Crystal & Case & Method & Remark & Core-level O 1s binding-energy shift (relative to the same atom without the defect) [eV] \\
\hline
SiO2 on Si(001) (model 3) & O atom (bonded to 1 H at 1.05 Å and 2 Si at 1.72 Å; bonded to the added H; 4.2 Å into the amorphous SiO2 from the interface) at interstitial H (charge +1; 4.8 Å into the amorphous SiO2 from the interface) in a stack & r2SCAN ΔSCF on HSE06 geometries & atoms' shifts narrowly missed their lab check; one small model of the interface & 3.13 \\